clean Si(001)-(2×1) with a top layer of Sb, neutral Sb atom on Si's site, 2.36 nm² slab cell / HSE06-D3(BJ)//r2SCAN+rVV10 (remark: r2SCAN+rVV10 missed its lab check; its electronic state is in doubt) / segregation energy from the ninth to the second atomic layer, negative if favourable -0.17 eV / ΔE(9→3) between dimer rows, negative when favorable -0.02 eV / segregation energy from layer 9 to layer 4 (between dimer rows), negative if favorable -0.05 eV / segregation energy to the 4th atomic layer from the 9th, under a dimer row (negative = energetically favored) 0.09 eV / segregation energy from the ninth to the sixth atomic layer, negative if favourable -0.01 eV